Computed values

thorium copper antimonide (ThCu2Sb2) in P-3m1, no. 164, under biaxial strain of +2.25% in the (0001) plane, other dimensions fixed
functional: HSE
calculated band gap: 0.00 eV